{"formula": "tetragonal Ag₂Al₂La", "sg": "P4/nmm", "case": "neutral Ag vacancy defect (5-fold site), 40-atom host supercell, chemical potentials taken from the elemental phases", "xc": "HSE06", "remark": "doubtful: it includes the strain energy of another functional's geometry", "energy of formation [eV]": 0.86}